DFT results

RbAgF₃ (Pm-3m), Cmmm starting structure by SevenNet-0 (machine-learned potential) => ν (Hill average) 0.362, longitudinal acoustic velocity (polycrystalline average) 3.503 km s⁻¹, transverse acoustic velocity vT in polycrystalline form 1.627 km s⁻¹, θD^el 210.6 K
Cu₄ICl₃ (P-43m) by PBE0 (remark: doubtful: the pseudopotential, basis or grid may have caused an error) => calculated lowest direct band-gap energy E_dir 2.207 eV
WTiO₄ (Pmn2₁) by r2SCAN => average volume per atom 10.9 Å³ per atom
Ta₂W₃N₅ (P-6m2) by PET-OMat-S (machine-learned potential) => arithmetic mean of the Voigt and Reuss shear moduli 150.5 GPa, E_Hill 393.6 GPa, elastic constant C11 591.2 GPa, elastic constant C12 188.8 GPa, elastic constant C13 229.9 GPa, elastic constant C33 593.4 GPa
GaCl₃, sheet by LDA => ionization potential 7.97 eV
In₃GaTe₂Se₂ (P3m1) by PBE+D3(BJ) (remark: doubtful: the gap is so narrow that the bands may be inverted) => directionally averaged hole effective mass (harmonic mean) 0.079 m_0
HfZrMo4N6 (P3m1) by PBE => average volume per atom 10.7 Å³ per atom
In₂ScAlO₆ (P-6m2) by PBEsol => lowest zone-centre optic mode frequency (negative when imaginary) 81.55 cm⁻¹
NbMoSe₂S₂ (P3m1), ordered P3m1 structure with 20% unlike-atom pairs by LDA => formation energy from the elements -0.98 eV atom⁻¹
KScZr₂O₆ (P4/mmm) by PBEsol => calculated energy gap 1.62 eV
ScIn₃O₆ (R3) by PBE+U => effective mass of electrons 0.27 m_0
CoCu (Pm-3m), pressurized to 10 GPa by PBE => calculated energy gap 0.00 eV
HfZrGe₂O₈ (I-4), +1% biaxial strain parallel to (001) by HSE06@PBE => calculated energy gap 5.77 eV
Co₄HfZrSi₄ (P4/mmm), +3.6% strain along the [110] axis, no transverse cell relaxation by LDA => density of states within about 0.2 eV of the Fermi energy 0.654 states/eV per atom
Ge₅SiC₂ (R3m), +2% biaxial strain parallel to (0001), zero out-of-plane strain by AM05 (remark: doubtful) => density of states within about 0.2 eV of the Fermi energy 0.061 states/eV per atom
BiPS4 (I-4) by PBEsol => arithmetic mean of the Voigt and Reuss shear moduli 13.24 GPa, E_Hill 35.74 GPa, elastic constant C11 69.77 GPa, elastic constant C12 42.17 GPa, elastic constant C13 32.30 GPa